Simulation summary

| Compound | Space group | Functional | Remark | Net moment [μB per atom] |
|---|---|---|---|---|
| K2NaCl3 | P-3m1 | DFT-r2SCAN | - | 0.00 |
| CaNiBN | P4/nmm | DFT-r2SCAN | - | 0.00 |
| MgNb2O6 (magnesium niobate) | P4_2/mnm | r²SCAN+rVV10 | - | 0.00 |
| Ba2ZnP2 | Ibam | r²SCAN+rVV10 | - | 0.00 |
| ScInS3 | Cmc2_1 | DFT-r2SCAN | - | 0.00 |
| NbB (niobium monoboride) | P6_3/mmc | DFT-r2SCAN | - | 0.00 |
| monoclinic ruthenium tetraphosphide | - | r²SCAN+rVV10 | - | 0.00 |
| rock-salt HfC | Fm-3m | DFT-r2SCAN | - | 0.00 |
| Hf3Al | Cmcm | DFT-r2SCAN | - | 0.00 |
| La7RhTi8Sb8O48 | P312 | r²SCANh | - | 0.00 |
| In12Ga4Ir2O15 | Pnn2 | DFT-r2SCAN | - | 0.00 |
| antifluorite Rb2Se | Fm-3m | r²SCAN+rVV10 | - | 0.00 |
| K2C2 (potassium carbide) | I4_1/acd | DFT-r2SCAN | - | 0.00 |
| SrAl2O4 | P21/c | DFT-r2SCAN | - | 0.00 |
| Lu3C2Sb | P6_3/mmc | DFT-r2SCAN | the magnetic order is undecided | 0.06 |
| ThFe2SiC | Cmcm | DFT-r2SCAN | - | 0.00 |
| AgAl7W12O48 | P1 | DFT-r2SCAN | the magnetic order is undecided | 0.03 |
| Ag16Hg8Ge7RuS32 | P1 | DFT-r2SCAN | - | 0.00 |
| PdSe2 (palladium diselenide) | Pa-3 | r²SCAN+rVV10 | - | 0.00 |
| MnCo3Ga2 | Cmmm | DFT-r2SCAN | - | 0.00 |
| ScMn6Ge6 | P6/mmm | DFT-r2SCAN | - | 0.00 |
| tetragonal Na2ZnSnS4 | - | PBE0 | - | 0.00 |
| GaZr3N2 | P63/mmc | r²SCANh | - | 0.00 |
| LaPdBi | F-43m | r²SCANh | - | 0.00 |
| La6Ir2O | P2_1/c | r²SCAN+rVV10 | - | 0.00 |
| Bi2(SeO3)2(SeO4) | C2/c | DFT-r2SCAN | - | 0.00 |
| In3AsSe3 | R3m | r²SCAN+rVV10 | - | 0.00 |
| KPbVO4 | Pnma | DFT-PBEsol | - | 0.00 |
| SrAlGeH | P3m1 | DFT-r2SCAN | - | 0.00 |
| CaAuCd | Pnma | DFT-r2SCAN | - | 0.00 |
| Zr4BN2 | Cmcm | r²SCAN+rVV10 | - | 0.00 |
| TiVO3 | R3c | r²SCAN+U+rVV10 | - | 0.00 |